formula & symmetry & system & method & result \\
\hline
cubic Ga4P3N & P-43m & - & DFT-LDA & bulk modulus 105 GPa \\
W2MoS9 & Cmmm & - & WC & density of states within about 0.4 eV of the Fermi level 0.605 states/eV per atom \\
hexagonal SnO2 (stannic oxide) & P63mc & +4.5% biaxial strain in the (0001) plane & PBE+D3(BJ) & energy relative to the unstrained cell 49.84 meV/atom; mean in-plane stress, positive in tension 12.64 GPa \\
monoclinic ordered In0.4Al0.6As & C2 & -2% biaxial strain in the (001) plane & SevenNet-l3i5+D3(BJ) (machine-learned potential) & volume 24.5 Å³/atom \\